crystal & case & functional & remark & core-level C 1s binding energy (from the vacuum level of the adsorbate-free surface, calibrated to one measured line) [eV] \\
\hline
α-cristobalite SiO2(101) with 4.9 single silanols per nm² & C atom (in a molecule with no bond to the surface; bonded to H and 2 N) of intact adsorbed imidazole, coverage 0.61 per nm² & HSE06 ΔSCF on r²SCAN+rVV10 geometries & its lab check passed, but had no case like this & 291.91 \\